Computed values

HCOO on Ir(111) with 2.9 preadsorbed PF3 per nm², lateral cell area: 1.03 nm² by optB88-vdW//rev-vdW-DF2 (remark: the same calculation in rev-vdW-DF2 missed its lab check on clean surfaces) => E_f [H2O(g)/CH4(g)/H2(g) reference] 0.97 eV, adsorption energy difference from the bare surface (positive if weaker) -0.02 eV